antipolar Pbca Hf0.5Zr0.5O2 (211) slab in vacuum (5 cation layers), indexed on a 10.0 × 5.2 × 5.1 Å cell, Hf and Zr in alternate planes, at +3% biaxial strain, bare / r²SCAN+rVV10 (remark: not checked against measurements; it may have no barrier to the lower form; only metastable) / surface energy (mean of both faces, relative to the equally strained crystal): 1.62 J/m2 / energy with respect to strain-free monoclinic bulk (P21/c): 577.4 meV per cation / excess energy over the most stable geometry identified for the same slab: 34 meV per cation / abs. face-to-face vacuum-level offset: 0.08 eV